DFT results

* bare monoclinic WO3(001), reaction WF6 → WF5* + F* (dissociative adsorption), 1.08 nm² cell: transition-state theory on HSE06-D3(BJ)//r2SCAN+rVV10 (remark: r2SCAN+rVV10 missed its lab check on barriers) log10 of the rate constant of crossing the barrier in s⁻¹ (from the adsorbed state, 300 °C) 4.4, log10 of the rate constant of crossing the barrier in s⁻¹ (from the adsorbed state, 400 °C) 5.4
* initially clean Al(111) with 7.3 H atoms added per nm², recoil ejection of AlH from the surface, kick along the outward normal to the group AlH as a whole, which has 2 Al-Al and 3 Al-H bonds to the surface and whose Al lies 1.58 Å below the highest atom, 0.83 nm² cell at 0 K, one trajectory after a recoil of 3.967 eV, the departing fragment being the kicked atoms with any ligands that hung on them, less any that have broken away: r2SCAN molecular dynamics (remark: the fragment may still share charge with the slab where its flight was stopped) kinetic energy of the departing fragment along the normal (at 10.15 fs) 3.24 eV, kinetic energy of the departing fragment along the normal (at 21.87 fs) 2.13 eV, kinetic energy of the departing fragment along the normal (at 37.5 fs) 1.23 eV, kinetic energy of the departing fragment along the normal (at 55.28 fs) 1.26 eV, kinetic energy of the departing fragment along the normal (at 72.87 fs) 0.66 eV
* wurtzite aluminum nitride, substitutional lithium impurity at the aluminum site adjacent to a substitutional carbon impurity at the nitrogen site, charge -2, spin 1/2, about C3v symmetry, nucleus: Al with 4 N at 1.87 to 1.90 Å, 4.25 Å from the atom with the most spin, mean of 6 alike: DD-PBE0 on HSE06 geometries quadrupole coupling eQVzz/h of ²⁷Al 2.21 MHz, net spin on the atom (in its Voronoi cell) 0.002 electrons
* S at the O site near the interface of a-HfO2 on ML WS2, 3-coordinated site (all Hf) in amorphous HfO2, 6.0 Å away from interface 1: TASK (remark: one site in one model; a metastable level in HSE06; the same calculation in HSE06 missed its lab check) transition level above valence band of monolayer WS2 (+2/+1) 1.02 eV
* cubic BN (boron nitride) (space group F-43m), substitutional lanthanum impurity at the boron site, charge state +2, free-carrier scattering neglected, defect concentration 1 × 10²⁰ cm⁻³: HSE06 (partly with r2SCAN force constants) + T-matrix and Boltzmann transport (remark: the same calculation in r2SCAN missed its lab check on dopants that give free carriers; the defect's scattering is probably a little low; from a small supercell, whose images affect the defect strongly) mean phonon-defect scattering rate from the force-constant change alone (3 THz) 0.24 ns⁻¹, mean phonon-defect scattering rate from the force-constant change alone (4 THz) 0.81 ns⁻¹, mean phonon-defect scattering rate from the force-constant change alone (6 THz) 4.7 ns⁻¹, mean phonon-defect scattering rate from the force-constant change alone (8 THz) 19 ns⁻¹, mean phonon-defect scattering rate from the force-constant change alone (12 THz) 180 ns⁻¹, mean phonon-defect scattering rate from the force-constant change alone (16 THz) 170 ns⁻¹
* clean Ta(110), surface Ta atom (bonded to 10 Ta, and to 2 Cl of the adsorbate; 0.2 Å above the adsorbate-free surface's top heavy atom; one of 2 alike) beside the adsorbed product of the step TiCl3* → TiCl2* + Cl* (earlier: TiCl4 dissociates at its bond to Cl), at a coverage of 0.81/nm²: r2SCAN ΔSCF on r2SCAN+rVV10 geometries (remark: its lab check passed, but had no case like this; may be in another magnetic state; the product may have lower forms) core-level Ta 4f7/2 binding energy (from the Fermi level, calibrated to one measured line) 22.36 eV, core-level Ta 4f7/2 binding-energy shift (relative to the substrate's own line) 0.80 eV, initial-state part of the Ta 4f7/2 shift (relative to the substrate's own line) 0.92 eV, final-state (screening) part of the Ta 4f7/2 shift (relative to the substrate's own line) -0.12 eV
* an N dangling bond (backed by two Si and one Ga) with Se in place of the N near the interface of Si3N4 on the polar faces of Al0.25Ga0.75N, 1.4 Å into the amorphous Si3N4 from interface 1, the metal face, (0001), of Al0.25Ga0.75N against Si3N4: HISS (remark: one site in one model; shallow levels aren't counted; the carrier is trapped on other atoms nearby) stable charge with the Fermi level at the VBM of Al0.25Ga0.75N 1 e, stable charge with the Fermi level at the CBM of Al0.25Ga0.75N 0.00 e
* monoclinic HfO2 (space group P21/c), Si on Hf's site next to W on Hf's site, net spin 1 μB at charge -1 and 2 μB at charge -2, in a metastable form at charge -1: HSE06 hybrid DFT (remark: may be a broken-symmetry spin state) transition level above valence band (-1/-2) 4.82 eV, transition level below conduction band (-1/-2) 0.90 eV
* hydroxylated anatase TiO2(001), with 4.7 terminal OH per nm², surface O atom (bonded to Ti, and to Ti of the adsorbate; 0.4 Å above the adsorbate-free surface's top heavy atom) beside the adsorbed product of the step O-H* + TiCl4 → O-TiCl3* + HCl, coverage 0.78 per nm²: HSE06 ΔSCF on r2SCAN+rVV10 geometries (remark: its lab check passed, but had no case like this; the real surface's full reconstruction is left out; the product may have lower forms) core-level O 1s binding energy (from the vacuum level of the adsorbate-free surface, calibrated to one measured line) 535.72 eV, core-level O 1s binding-energy shift (relative to the substrate's own line) -0.03 eV
* NbOI2-structured monolayer TiOCl2, PE phase, fixed FE cell: DFT (PBEsol) (remark: not checked against measurements) energy relative to the polar form 205.60 meV per 8-atom cell
* β-gallium(III) oxide, substitutional iron impurity at the gallium site, charge -1, spin 2, on the Ga site with 6 O at a mean 2.00 Å, about Cs symmetry, nucleus: O with 2 Ga at 1.80 to 1.89 Å and 1 Fe at 2.08 Å, 2.08 Å from the atom with the most spin, mean of 2 alike: r2SCAN on HSE06 geometries (remark: in a test radical the isotropic part was over 25% off the all-electron value) isotropic ¹⁷O hyperfine coupling a -12.8 MHz, axial ¹⁷O hyperfine coupling b (A∥ = a + 2b) -1.91 MHz
* cubic CdMg3Te4 (space group P-43m), substitutional phosphorus impurity at the tellurium site, ordered phase of the alloy: DD-RSH-CAM (remark: spin-orbit coupling matters here, and is left out; this method missed its lab check) transition level above valence band (+1/-1) 0.83 eV, transition level below conduction band (+1/-1) 2.52 eV
* bare amorphous Al2O3, Ru atom (bonded to 10 C, and to Al of the surface) of intact adsorbed RuCp2, coverage 0.90 per nm²: HSE06 ΔSCF on r2SCAN+rVV10 geometries (remark: not checked against measurements; one small patch, and a learned potential made the glass; a bond of the surface opens; less sure for a transition metal in a compound) core-level Ru 3d5/2 binding-energy shift (relative to Ru bonded to 10 C in gaseous RuCp2) 2.26 eV
* amorphous In-Ga oxide (In:Ga = 1:2), O atom (bonded to 2 In and 1 Ga; 3.73 Å from the defect) at an O vacancy (charge 0; the missing O was bonded to 2 In and 1 Ga; nearest metals Ga at 1.5 Å, In at 1.8 Å, In at 2.3 Å, Ga at 3.4 Å and Ga at 3.4 Å): r2SCAN meta-GGA (remark: such values missed their lab check; a learned potential made the glass) quadrupole coupling C_Q of ¹⁷O 5.35 MHz, field-gradient asymmetry η 0.31
* amorphous In-Ga oxide (In:Ga = 2:1), Ga atom (bonded to 5 O; 2.47 Å from the defect) at an O vacancy (charge +2; the missing O was bonded to 2 In and 2 Ga; nearest metals In at 2.1 Å, Ga at 2.2 Å, In at 2.2 Å, Ga at 2.5 Å and Ga at 3.7 Å): r2SCAN meta-GGA (remark: not checked against measurements; a learned potential made the glass; without the cell's charged background, about 0.2 eV higher per unit of positive charge; with the core hole its sign may differ) initial-state Ga 1s binding-energy shift (relative to its element's mean in the defect-free film) 0.26 eV, initial-state Ga 1s binding-energy shift (relative to the same atom without the defect) 0.09 eV
* C-type yttria, missing yttrium atom adjacent to a substitutional nitrogen impurity at the oxygen site, charge +1, spin 1/2, on the Y site with 6 O at a mean 2.28 Å, about C1 symmetry, nucleus: Y with 6 O at 2.16 to 2.80 Å, 3.72 Å from the atom with the most spin: r2SCAN on HSE06 geometries net spin on the atom (in its Voronoi cell) 0.003 electrons